First-principles data

According to DFT-r2SCAN, W5Si3 (pentatungsten trisilicide) (No. 140) has a vibrational free energy (50 K) of 41 meV/atom, a vibrational free energy (100 K) of 38 meV/atom, a vibrational free energy (200 K) of 22 meV/atom, a vibrational free energy (298 K) of -3 meV/atom, a vibrational free energy (600 K) of -121 meV/atom and a vibrational free energy (1000 K) of -337 meV/atom.